First-principles data

PbTeF₆ (P2₁/c, #14) by r²SCAN → d_NN(Te–F) 1.89 Å, d_NN(Pb–F) 2.37 Å